Calculated properties

Cu2Sn3Pb in Pn-3m, no. 224 by HISS (remark: doubtful) → DOS near E_F (about ±0.4 eV) 0.469 states/eV per atom, formation energy referenced to the Fm-3m phases of CuSn2 and CuPb2 15.99 meV/atom
YAlSi in P31m, no. 157, neutral Si on the Al site (SiAl), 54-site supercell by v2-sregTM → DOS near E_F (about ±0.4 eV) 0.415 states/eV per atom